Formula, Case, Functional, Remark, Result
β-Si3N4(0001) slab capped with 6.0 NH2/nm² and 6.0 NH/nm², "etch step (*N)2(*NH)Si(CF3) + HF(g) + H2O(g) → (*N)2SiF(CF3) + *NH2 + H2O(g) (HF breaking the Si-N back bond (to *NH), with H2O as the proton's relay), periodic slab with a lateral area of 1.50 nm²", r²SCAN+rVV10, the path runs on past a lower adduct, final-state length of the newly formed Si–F bond 1.67 Å; final-state length of the newly formed N–H bond 1.00 Å
α-cristobalite SiO2(101) with 4.9 × 10¹⁴ NH2 cm⁻², "etch step (*O)3Si(NH2) + HF(g) → (*O)2SiF(NH2) + *OH (HF breaking the Si-O back bond, with a neighbouring group of the surface as the proton's relay), periodic slab with a lateral area of 1.63 nm²", r²SCAN+rVV10, "the surface is metastable, as it has a lower form", final-state length of the newly formed Si–F bond 1.60 Å; final-state length of the newly formed N–H bond 1.01 Å; final-state length of the newly formed O–H bond 0.97 Å